## PdPt (C2/m)
EAM (force field) results
remark: without LO-TO splitting
highest Γ-point phonon frequency: 208 cm^-1

## rhombohedral Mg2Be3STe4 (No. 160)
PET-OMat-S (machine-learned potential) results
elastic constant C44: 15.02 GPa
Poisson's ratio νH in the Hill approximation: 0.368
longitudinal wave velocity of the polycrystalline aggregate: 3.938 km/s
isotropic aggregate VS: 1.801 km/s
θD from the mean sound velocity: 205.8 K

## tetragonal MgAg2GeSe4 (No. 121)
HSE06 results
lowest zone-center optical phonon frequency (negative if imaginary): 41.30 cm^-1

## orthorhombic YCo2SiAs (No. 42)
optB86b-vdW results
net magnetization: 0.22 μB per atom